DFT results

Q: What does LAK give for monoclinic Sr2YScAg2S2Se4 (C2/m) (remark: doubtful: it includes the strain energy of another functional's geometry)?
A: The formation energy is -1.65 eV per atom.

Q: What does PBEsol give for MgY2Pd3 (P4/mmm)?
A: The bulk modulus is 100 GPa.

Task: estimate the SevenNet-l3i5 (machine-learned potential) result for a sheet of PtNb2S4Se2 (C2/m) (1 layer) (remark: doubtful: it includes the strain energy of another functional's geometry).
Answer: formation energy -0.77 eV per atom

Task: estimate the r2SCAN result for orthorhombic Sr2Ca2SiGe (Imma).
Answer: density 3.126 g/cm³, mean distance to the nearest neighbour 3.070 Å, lattice constant a 6.992 Å, lattice constant b 6.992 Å, lattice constant c 15.48 Å and mean distance from Ge to its 5 nearest neighbours 3.060 Å

Q: What does LDA+U give for the (010) monoclinic PbCuF4 surface (C2/m) (5.7 Å slab)?
A: The largest spin moment on one atom is 0.729 μB.

Task: estimate the HSE06 result for the (001) surface of rock-salt KBr (Fm-3m) (9.8 Å film).
Answer: surface energy 0.11 J/m²

Q: What does r2SCAN+rVV10 give for the (100) tetragonal Nb2MnSi2 surface (P4/mbm) (9.5 Å slab) (remark: not the ground state; doubtful)?
A: The magnetic moment is 0.61 μB per atom.

Task: estimate the r2SCAN result for the (001) monoclinic Ti2W2C3 surface (C2/m) (5.1 Å slab).
Answer: work function 4.34 eV

Q: What does HSE06 give for the (100) tetragonal FePt4 surface (I4/m) (9.2 Å slab)?
A: The magnetic moment is 1.05 μB per atom.

Task: estimate the PBEsol result for monoclinic CsRb3RhO4 (Cm).
Answer: largest spin moment on one atom 1.538 μB, median energy of the optical transitions 5.205 eV and energy of mixing from Cs4RhO4 and Rb4RhO4 in the C2/m structure 4.732 meV/atom

Q: What does vdW-DF2 give for the (11-20) trigonal CaY2Te3 surface (P-3m1) (8.7 Å slab)?
A: The density of states within about 0.2 eV of the Fermi level is 0.690 states/eV per atom.

Q: What does r2SCAN give for the (110) tetragonal Nb8W surface (I4/mmm) (20.8 Å slab)?
A: The mean distance to the nearest neighbour is 2.798 Å, the distance between the film's outermost nuclei is 18.45 Å and the shortest distance between two atoms is 2.738 Å.

Task: estimate the SCAN result for Hf2NbCN2 (I4mm).
Answer: density of states within about 0.4 eV of the Fermi level 0.306 states/eV per atom

Task: estimate the HSE06 result for monoclinic NaLiZnSe2 (C2/m).
Answer: shortest distance between two atoms 2.480 Å

Task: estimate the r2SCAN result for germanium on the indium site (next to 3 As and 1 Sb) in trigonal In2Al6AsSb7 (P3m1) (on 1 of 6 sublattice sites).
Answer: substitution energy 1.56 eV

Task: estimate the rVV10 result for monoclinic In3Ga3SSe5 (Cm).
Answer: formation energy -0.53 eV per atom